DFT results

Crystal & Space group & Method & Formation energy from the elements [eV per atom] \\
\hline
MgVB$_{3}$O$_{7}$ & Cmme & PBE+U & -2.7 \\